Computed values

According to ωB97M-V/SMD//B3LYP-D4 with no outer waters, [Au(H$_{2}$O)$_{4}$]³⁺(aq) (singlet square-planar complex) has a q$_{IAO}$(Au) of 1.64 e, a mean net charge per inner-sphere water molecule in the intrinsic atomic orbital basis of 0.34 e and an intrinsic atomic orbital (IAO) charge of the most positive hydrogen of 0.486 e.

According to ωB97M-V/SMD//B3LYP-D4 with no outer waters, the aqueous [Au(C$_{3}$H$_{3}$O$_{4}$)(OH)(H$_{2}$O)$_{2}$]⁺ ion (square planar, singlet, ligand bound by 1 carboxyl O, protonated at carboxyl O; ligand, in any protonation state: malonate) has a q$_{IAO}$(Au) of 1.50 e, an intrinsic atomic orbital charge on the malonate ligand of -0.46 e, a mean net charge per inner-sphere water molecule in the intrinsic atomic orbital basis of 0.20 e, an IAO partial charge of the OH ligand of -0.45 e and an intrinsic atomic orbital (IAO) charge of the most positive hydrogen of 0.466 e.